At the PBEsol ΔSCF on r²SCAN+rVV10 geometries level, a surface Ga atom (bonded to 4 O, and to N of the adsorbate; 1.7 Å below the adsorbate-free surface's top heavy atom) beside intact adsorbed HfCp(NMe2)3 on bare a-InGaZnO4 (0.86 nm⁻² coverage) (remark: its lab check passed, but had no case like this; one small patch, and a learned potential made the glass) shows a core-level Ga 2p3/2 binding-energy shift (relative to the substrate's own line) of -0.19 eV.